First-principles data

PBE gives TiV (Fd3̄m) a net spin moment of 0.00 Bohr magnetons per atom.

r2SCAN+rVV10 predicts that BrLiO₂Te (P2₁/m) has a net spin moment of 0.00 Bohr magnetons per atom.

r²SCAN gives ScV2B6 (R-3m) a net spin moment of 0.00 Bohr magnetons per atom.

r²SCAN predicts that CoCs₂H₆Tl (Fm3̄m) has a net spin moment of 0.00 Bohr magnetons per atom.

r2SCAN+rVV10 gives LaBi2I5 (P21/m) a net spin moment of 0.00 Bohr magnetons per atom.

r²SCAN predicts that Na2LiSn (Fm-3m) has a net spin moment of 0.00 Bohr magnetons per atom.

PBE predicts that Li₃Sn (R3̄m) has a net spin moment of 0.00 Bohr magnetons per atom.

r²SCAN gives CaO₁₃Si₃Y₄ (P6₃) a net spin moment of 0.00 Bohr magnetons per atom.

r²SCAN predicts that I₂Mg₂O₉ (Cm) has a net spin moment of 0.00 Bohr magnetons per atom.

r2SCAN+rVV10 predicts that B2 tin telluride has a net spin moment of 0.00 Bohr magnetons per atom.

r2SCAN+rVV10 gives CsBi2CuS4 (Cmc21) a net spin moment of 0.00 Bohr magnetons per atom.

r²SCAN predicts that AgRuF7 (Cm) has a net spin moment of 0.00 Bohr magnetons per atom.

PBE gives AuCuI₄ (P2/c) a net spin moment of 0.00 Bohr magnetons per atom.

r²SCAN gives CN₃NbSc₂W (P3m1) a net spin moment of 0.00 Bohr magnetons per atom.

r²SCAN gives In₃Na₈Tl₃Zn₂ (R3m) a net spin moment of 0.00 Bohr magnetons per atom.

r²SCAN predicts that B₂BaBe₂O₆ (P4₂/nmc) has a net spin moment of 0.00 Bohr magnetons per atom.